Computed values

When rhombohedral YSc2S (space group R3m) is calculated with DFT (r2SCAN), the spectral reflectance R(λ) at 450 nm is 47 %, the spectral reflectance R(λ) at 550 nm is 51 %, the spectral reflectance R(λ) at 633 nm is 54 % and the spectral reflectance R(λ) at 650 nm is 55 %.